Simulation summary

Crystal & Symmetry & Case & Theory & Remark & Result \\
\hline
InGaZnO4 & P2/m & Sn on Ga's site next to interstitial O, Ga and Zn ordered in rows, charge 0, spin 1/2, about C1 symmetry, nucleus: In with 7 O at 2.17 to 2.38 Å, 2.38 Å from the atom with the most spin & r2SCAN on HSE06 geometries & this charge is never the stable one & CQ(¹¹⁵In) 177 MHz; ∫(ρ↑ − ρ↓) dV over the atom's Voronoi cell -0.004 electrons \\
TMS-functionalized α-cristobalite SiO2(101) with 2.4 O-TMS and 2.4 OH per nm² & - & Cl atom (bonded to C of the surface; accepting an H bond from O) of reacted Cl2 (split into CH3Cl (with CH3 from the slab, with no bond to the surface) and Cl (on Si)), surface coverage 0.61 nm⁻² & r2SCAN ΔSCF on r2SCAN+rVV10 geometries & its lab check passed, but had no case like this; one of several forms of this termination; other products may be lower & binding energy Eb of the chlorine 2p3/2 level with respect to the vacuum level of the surface without adsorbates (calibrated to one measured line) 205.11 eV \\